Computed values

1. potassium hexabromoselenate(IV) in Fm-3m: rSCAN theoretical band gap 1.9 eV
2. C2 N2 Ti3 V1 in R3m, -1.5% biaxial strain in the (0001) plane: GFN1-xTB (tight binding) energy relative to the unstrained cell 6.126 meV/atom, mean in-plane stress, positive in tension -7.721 GPa